PBEsol on HSE06 geometries predicts that a Te–Ga defect pair (Te_As–Ga_As) in zinc-blende gallium arsenide in F-43m (charge 0, spin 1/2, about Cs symmetry, nucleus: Ga with 4 Ga at 2.38 to 2.56 Å, part of the defect and with the most spin) (remark: the isotropic part lacks core polarization) has a ⁶⁹Ga isotropic hyperfine coupling of -3.62 MHz and a ⁶⁹Ga anisotropic hyperfine parameter b (A∥ = a + 2b) of 58.4 MHz.
DD-PBE0 on HSE06 geometries predicts that Li on Ga's site next to Mn on Ga's site in wurtzite GaN in P63mc (charge +1, spin 1/2, about Cs symmetry, nucleus: Ga with 4 N at 1.93 to 2.02 Å, 3.2 Å from the atom with the most spin, mean of 2 alike) (remark: the ground state is unsure; may not be the lowest state of this charge; may be spin-contaminated; the isotropic part lacks core polarization) has a ⁶⁹Ga isotropic hyperfine coupling of 51.0 MHz and a ⁶⁹Ga anisotropic hyperfine parameter b (A∥ = a + 2b) of 4.18 MHz.
r2SCAN on HSE06 geometries predicts that Li on Ga's site next to Si on Ga's site in beta-Ga2O3 in C2/m (charge +1, spin 1, on the Ga site with 4 O at a mean 1.84 Å and the Ga site with 4 O at a mean 1.84 Å, about C1 symmetry, nucleus: Ga with 6 O at 1.91 to 2.09 Å, 2.0 Å from the atom with the most spin) (remark: the isotropic part lacks core polarization; in a test radical the isotropic part was over 25% off the all-electron value) has a ⁶⁹Ga isotropic hyperfine coupling of -39.5 MHz and a ⁶⁹Ga anisotropic hyperfine parameter b (A∥ = a + 2b) of -0.44 MHz.
PBEsol on HSE06 geometries predicts that Ti incorporated on the Ga sublattice in zinc-blende gallium phosphide (charge -1, spin 1, about Td symmetry, nucleus: Ga with 4 P at 2.33 to 2.37 Å, 3.87 Å from the atom with the most spin, mean of 12 alike) (remark: the isotropic part lacks core polarization) has a ⁶⁹Ga isotropic hyperfine coupling of 88.6 MHz and a ⁶⁹Ga anisotropic hyperfine parameter b (A∥ = a + 2b) of 1.18 MHz.